First-principles data

Formula  Case  Method  Remark  Passivation reaction energy (exothermic negative), exchanging atoms with H$_{2}$ and F$_{2}$ gas molecules, Fermi level at mid-gap of silicon [eV]  Passivation reaction energy (negative if exothermic) from HF (Fermi level at mid-gap of Si) [eV]
regular Si-Si bond with added H and F near the interface of nitrided SiO2 on Si(001)  z = 1.2 Å into Si, with z = 0 at interface 1  r2SCAN meta-GGA  one site in one model; not checked against measurements  -3.96  -1.14